Simulation summary

Within DFT (PBEsol), a neutral gallium-site vacancy (VGa) in ordered FeGa0.5Al0.5 (space group Fm-3m) (32-atom simulation cell) is found to have an average nearest-neighbor outward relaxation at the defect site of -0.221 Å and a max. displacement of host atoms of 0.221 Å.
Within DFT (r2SCAN), a neutral selenium-site vacancy (VSe) (site 4 of 6) in Cd5ZnSe6 (space group P1) (24-atom simulation cell) is found to have a calculated largest energy gap near the Fermi level of 1.382 eV and a calculated energy gap between occupied and unoccupied states of 1.382 eV.
Cs2RbNbOF5 (space group I4mm) was studied in HISS (remark: doubtful: the average over energy may be far from the value at the Fermi level itself, and can even change the other way), where its density of states N(E) averaged over approximately EF ± 0.2 eV equals 0.552 states/eV per atom.
Substitutional cadmium on the silver site (CdAg) (site 3 of 3) in Ag6Zn6Sn (space group C2/m) (substituted fraction x = 1/12) was studied in r2SCAN+SOC (remark: doubtful: the cells may differ in a second way, such as a distortion that only some of them made, so their differences needn't come from the stated change), where its substitution energy equals -0.07 eV.